Simulation summary

Compound & Space group & Functional & Bulk modulus [GPa] \\
\hline
Ag2 S1 Se2 & C2/m & PET-OMat-S (machine-learned potential) & 41 \\